DFT results

Q: What does r2SCAN with HSE06 band edges give for calcium magnesium metasilicate in C2/c, #15 (remark: only lower bounds)?
A: The p-type doping limit above the VBM is 1.55 eV and the n-type doping limit below the CBM is 0.95 eV.

Task: estimate the r2SCAN meta-GGA result for the (11-20) surface of wurtzite ZnO in P63mc (ending in ZnO over ZnO).
Answer: surface energy γ 1.17 J/m2

Task: estimate the r2SCAN with HSE06 band edges result for a vacancy on the Al sublattice (V_{Al}) in AlSiP3 in Pnma, #62 (in the growth that favours it most) (remark: further charges may be stable).
Answer: formation energy with the Fermi level at midgap 2.59 eV

Q: What does r2SCAN+rVV10 give for the (001) face of ordered AgAlTe1.5S0.5 in C2, #5 (outermost layer Te, subsurface Al, from the bulk band edges)?
A: The electron affinity (EA) is 3.91 eV.

Q: What does PBE0 give for a Si–Sr defect pair (Si_{Hf}–Sr_{Hf}) in hafnium oxide in Pca2_1, #29 (remark: some electrons of Si_Hf–Sr_Hf(-4) may be the host's own)?
A: The binding energy Eb (positive if bound) for (Si_{Hf}–Sr_{Hf})^{4-} formed from Si_{Hf}^{2-} + Sr_{Hf}^{2-} is -0.10 eV.

Task: estimate the HSE06 hybrid DFT result for a C–N defect pair (C_{N}–N_{O}) in sinoite (disilicon dinitride oxide).
Answer: binding energy Eb (positive if bound) for (C_{N}–N_{O})^{2+} formed from C_{N}^{1+} + N_{O}^{1+} 0.85 eV, binding energy Eb (positive if bound) for (C_{N}–N_{O})^{1+} formed from C_{N}^{0} + N_{O}^{1+} 0.78 eV, binding energy Eb (positive if bound) for (C_{N}–N_{O})^{0} formed from C_{N}^{0} + N_{O}^{0} 0.23 eV, binding energy Eb (positive if bound) for (C_{N}–N_{O})^{1-} formed from C_{N}^{0} + N_{O}^{1-} 0.10 eV and binding energy Eb (positive if bound) for (C_{N}–N_{O})^{2-} formed from C_{N}^{1-} + N_{O}^{1-} -0.66 eV

Task: estimate the r2SCAN meta-GGA result for a neutral Te vacancy in GaMo4Te4Se4 in F-43m (Te-rich).
Answer: ΔEf 2.18 eV

Q: What does r2SCAN meta-GGA give for the (110) surface of HfTaSn in I4/mmm (ending in half a plane of Ta over HfSn)?
A: The directionally averaged tensile surface stress is 3.1 N/m.